First-principles data

first transition state in the aqueous cleavage of the Si-Si bond of Si(OH)2-Si on an edge of a ten-atom cage cut from silicon and capped with H, as on a (100) face (a cluster model of silicon) by HF2⁻ with NH4⁺, 3 further explicit waters, etchant at 1 mol/L, its parts already together, associative path; at this point: Si-F forms / B3LYP-D4/C-PCM / silicon–silicon separation along the bond to the leaving group 2.349 Å / absolute value of the imaginary frequency 87 cm⁻¹ / forming Si–F bond distance 2.341 Å / angle between the incoming and leaving groups at the reaction center 81 degrees
wurtzite Al0.67Sc0.33N(0001) capacitor with short-circuited Pt(111) electrodes, 8 cation planes thick, ordered alloy with zigzag chains of the rarer cation, fcc Pt strained to fit the film, abrupt single-domain model, with Ru in place of the metal of the electrode's first plane at its top interface, polarized toward the top interface, planes counted from the interface that the polarization points away from / r2SCAN+rVV10 (remark: not checked against measurements) / DOS(EF) of cation plane 7 0.0076 per eV per cation / DOS(EF) of cation plane 8 0.051 per eV per cation
gaseous RuF(CO), name: carbonylfluororuthenium / binary-encounter-Bethe (BEB) theory on G0W0 levels//ωB97X-D3(BJ) (remark: not checked against measurements) / peak total electron-impact ionisation cross-section 10.1 Å² / electron energy E_max at peak ionization cross section 90 eV
O interstitial near the amorphous Al2O3/amorphous InGaZnO4 interface, 4.1 Å into the amorphous InGaZnO4 from interface 2, bonded to 1 Ga + 1 O + 1 Zn at charge 0, bonded to 1 Al + 2 In + 1 Zn at charge -2 / HSE06 (remark: one site in one model; includes a wider rearrangement of the stack; not converged with the cell's size; its depth differs with its charge; this method missed its lab check) / effective electron correlation energy, U_eff, of the defect in charge state -1 -0.69 eV